DFT results

We ran PET-OMat-S (machine-learned potential) on ordered Cs0.25Rb0.5K0.25H [Cmmm] and found that its speed of sound (shear waves, polycrystal) is 1.779 km/s and its Debye temperature Θ$_{D}$ from the average sound velocity is 193.2 K. We ran r2SCAN on BaEu3Zn2 [P4mm] and found that its speed of sound (shear waves, polycrystal) is 1.533 km/s and its Debye temperature Θ$_{D}$ from the average sound velocity is 155.9 K. We ran rigid-ion Morse (force field) on SnMg$_{2}$GeO$_{6}$ [R3] and found that its speed of sound (shear waves, polycrystal) is 3.885 km/s and its Debye temperature Θ$_{D}$ from the average sound velocity is 586.5 K. When Y$_{3}$LaGePTe$_{2}$ [Pm] is calculated with PET-OMat-S (machine-learned potential), the speed of sound (shear waves, polycrystal) is 2.565 km/s and the Debye temperature Θ$_{D}$ from the average sound velocity is 279.3 K. We ran PBEsol on CrB-type VB and found that its speed of sound (shear waves, polycrystal) is 6.522 km/s and its Debye temperature Θ$_{D}$ from the average sound velocity is 1032 K. We ran PET-OMAD-S (machine-learned potential) on Zn$_{2}$Ag$_{4}$Si$_{2}$Se$_{5}$S$_{3}$ [P1] and found that its speed of sound (shear waves, polycrystal) is 1.898 km/s and its Debye temperature Θ$_{D}$ from the average sound velocity is 226.3 K. We ran MACE-MPA-0 (machine-learned potential) on ZnCd$_{2}$MgSO$_{3}$ [Pm] and found that its speed of sound (shear waves, polycrystal) is 2.245 km/s and its Debye temperature Θ$_{D}$ from the average sound velocity is 296.9 K. We ran PBEsol on Au$_{5}$V [P2/m] and found that its speed of sound (shear waves, polycrystal) is 1.456 km/s and its Debye temperature Θ$_{D}$ from the average sound velocity is 192.2 K. We ran PBEsol on TiCuZnIn [Pmmm] and found that its speed of sound (shear waves, polycrystal) is 2.580 km/s and its Debye temperature Θ$_{D}$ from the average sound velocity is 343.8 K. When K6Au2Se3S [R3] is calculated with PBEsol, the speed of sound (shear waves, polycrystal) is 1.500 km/s and the Debye temperature Θ$_{D}$ from the average sound velocity is 155.3 K. When Ga$_{3}$Sc$_{4}$Si$_{5}$ [Cm] is calculated with PET-OMAD-S (machine-learned potential), the speed of sound (shear waves, polycrystal) is 3.331 km/s and the Debye temperature Θ$_{D}$ from the average sound velocity is 430.4 K. We ran BEEF-vdW on Ca2MgTe2S [Immm] and found that its speed of sound (shear waves, polycrystal) is 2.647 km/s and its Debye temperature Θ$_{D}$ from the average sound velocity is 285.8 K.